Q: What does DFT (r2SCAN) give for Ag4 O4 Si1 in P4₂/n?
A: The density is 6.64 g/cm³, the formation energy with respect to competing phases is -9 meV/atom and the E_coh is 4.16 eV atom⁻¹.

Q: What does DFT (r2SCAN) give for the (110) surface of Mg3In4Ga in I4/mmm?
A: The work function φ is 3.93 eV.

Q: What does DFT (r2SCAN) give for RbCu2I3 in Cmcm?
A: The net magnetic moment μ is 0.00 μ_B/atom.

Task: estimate the DFT (r2SCAN) result for Al1 B5 Cr4 in Amm2.
Answer: largest site-resolved magnetic moment 1.51 Bohr magnetons, μ_0M_s 0.00 T, Fermi-level spin polarization magnitude 0.00 % and E(lowest non-FM order) − E(FM) -10 meV per magnetic atom

Task: estimate the DFT (r2SCAN) result for the (411) surface of La2C3 in I-43d.
Answer: surface formation energy 0.92 J m-2

Task: estimate the r2SCAN0 result for Ag1 Al7 Er8 O24 in P1̄.
Answer: V/N 10.1 Å³/atom

Task: estimate the DFT (r2SCAN) result for Al1 La2 N3 in C2/c.
Answer: shear modulus 66 GPa and Young's modulus (Y) 170 GPa

Q: What does hybrid DFT (HSE06) give for ordered Ga₀.₅Al₁.₅O₃ in Ia3̄?
A: The V/N is 9.0 Å³/atom.

Task: estimate the r2SCAN+rVV10 result for H1 O4 Sc1 Se1 Y2 in R3̄m.
Answer: density 4.91 g/cm³, formation energy with respect to competing phases 99 meV/atom and E_coh 6.35 eV atom⁻¹

Q: What does DFT (r2SCAN) give for Cu1 In1 S3 Ti1 in Cmcm?
A: The V/N is 19.2 Å³/atom.

Q: What does r2SCAN+rVV10 give for SrAlSiN3 in Cc?
A: The net magnetic moment μ is 0.00 μ_B/atom.

Task: estimate the G₀W₀@r2SCAN (with r2SCAN's spin-orbit coupling added) result for Sr2Ca5Zn2As2Se6 in P-3m1.
Answer: calculated minimum direct band gap (G0W0+SOC) 1.70 eV

Task: estimate the G0W0 with spin-orbit coupling result for As1 B1 F4 Hg3 Te1 in P3m1.
Answer: calculated Eg 3.51 eV

Q: What does DD-RSH-CAM with spin-orbit coupling give for Al1 Na1 Te2 in I4/mcm?
A: The calculated DD-RSH-CAM Eg(min. direct) − Eg(fundamental) is 0.10 eV.

Task: estimate the r2SCAN+rVV10 result for Ta8InTe in P42/m (remark: 51% if the elements aren't told apart).
Answer: proportion of the equilibrium particle surface occupied by the dominant facet type 20 %

Task: estimate the DFT (r2SCAN) result for B2 Ca1 Ga2 O7 in R3̄c.
Answer: shear modulus 31 GPa and Young's modulus (Y) 85 GPa